B2 RhSm by DFT-r2SCAN => formation energy from the elements -0.77 eV/atom
ZnSr in Cmcm, orthorhombic by DFT-r2SCAN => formation energy from the elements -0.20 eV/atom